When AgZn2InSe3S (P1) is calculated with r2SCAN+rVV10, the magnetic moment is 0.00 μB/atom. We ran r2SCAN on Be13Si2P6 (I-43m) and found that its magnetic moment is 0.00 μB/atom. We ran r2SCAN on Co5AlSi2 (R-3m) and found that its magnetic moment is 0.69 μB/atom. We ran r2SCAN on Pt2IrO6 (Pnnm) (remark: the magnetic order is undecided) and found that its magnetic moment is 0.11 μB/atom. When InAlN2 (Pna21) is calculated with r2SCAN, the magnetic moment is 0.00 μB/atom. We ran r2SCAN+U on YTi15O24 (P1) and found that its magnetic moment is 0.38 μB/atom. We ran r2SCAN on GdSc3O6 (R-3m) and found that its magnetic moment is 0.00 μB/atom. When VGe (Pm-3m) is calculated with r2SCAN, the magnetic moment is 0.00 μB/atom.